Calculated properties

Ba4SSe3 in R-3m, rhombohedral, (11-20) face, 11.5 Å film by LDA => electron affinity χ 2.05 eV
In2Sb4SnZn in I-42m, tetragonal, (100) face, 9.6 Å film by r²SCAN => electron affinity χ 4.55 eV
AlCsTe2 in C2/c, monoclinic, (001) face, 11.9 Å film by sX-LDA => electron affinity χ 2.78 eV
HgGeSe in P21/m, (010) surface, 5.9 Å film by HISS+SOC => electron affinity χ 3.89 eV
Cu2HfS2Se in C2/m, monoclinic, (100) face, 9.2 Å film by HSE12 => electron affinity χ 3.30 eV
BiIn2Sb3Te9 in Cm, sheet, 1 layer by vdW-DF-C09 => electron affinity χ 4.74 eV
CdF6Hf, slab model of the (001) surface, about 8 Å thick by HSE06 => electron affinity χ 3.91 eV
AlIn2P3 in Cm, monoclinic, (010) face, 12.2 Å film by PBEsol => electron affinity χ 4.29 eV